- Al$_4$As$_2$S$_3$ (space group Pca2$_1$): r²SCAN ρ 2.88 g/cm³, energy above the convex hull of competing phases 18 meV per atom, cohesive energy 4.17 eV atom⁻¹
- NaInTe2 (space group I-42d): r2SCAN+rVV10 ρ 4.39 g/cm³, energy above the convex hull of competing phases 23 meV per atom, cohesive energy 2.90 eV atom⁻¹
- ZnBe4Te5 (space group I-4): r²SCAN ρ 5.17 g/cm³, energy above the convex hull of competing phases 7 meV per atom, cohesive energy 3.28 eV atom⁻¹
- Ti$_{10}$CuGa$_2$Sb$_5$ (space group Cm): r2SCAN+rVV10 ρ 6.92 g/cm³, energy above the convex hull of competing phases 3 meV per atom, cohesive energy 4.66 eV atom⁻¹, DOS(E$_F$) 0.58 per eV per atom